Computed values

formula  space group  case  theory  result
C$_2$S$_4$F$_2$  P-1  -  PBE+D3  enthalpy of formation -0.16 eV atom⁻¹
Na$_2$CdCl$_4$  I-42d  -  r2SCAN  enthalpy of formation -1.76 eV atom⁻¹
YCoH$_3$  Cmcm  -  PBE  density 5.41 g/cm³; decomposition energy (negative if stable) 12 meV atom⁻¹; crystal binding energy relative to isolated atoms 3.68 eV atom⁻¹
Ca6MgPt3  P63mc  -  PBE  calculated band gap 0.00 eV
Cs$_3$SrBr$_5$  C2/c  -  HSE06  calculated band gap 5.46 eV
PdPt$_2$I$_6$  P-1  -  r2SCAN+rVV10  calculated band gap 0.70 eV
Rb2YbF4  Cmce  -  HSE06  calculated smallest valence-to-conduction band separation at the same k-point 0.77 eV
KMo$_2$Br$_7$  Cmcm  -  r2SCAN+rVV10  enthalpy of formation -0.99 eV atom⁻¹
Gd$_2$OCl$_4$  P2$_1$/m  -  r2SCAN+rVV10  volume per atom 21.2 Å^3/atom
Th$_3$Ni$_3$Bi$_4$  I-43d  no spin  PBE  enthalpy of formation -0.66 eV atom⁻¹
HfO2  Pca21  -  r2SCAN  total magnetic moment per atom 0.00 μB/atom
HfSeS  Pnma  -  PBE  volume per atom 28.4 Å^3/atom
Cs$_2$LiAlF$_6$  Fm-3m  -  PBE0  calculated band gap 9.95 eV
Rb$_4$SnCl$_6$  R-3c  -  r2SCAN+rVV10  total magnetic moment per atom 0.00 μB/atom
PdVO$_3$  Cmcm  -  HSE06  calculated band gap 2.06 eV
ThRh$_6$As$_4$  P-6m2  -  PBEsol  volume per atom 15.6 Å^3/atom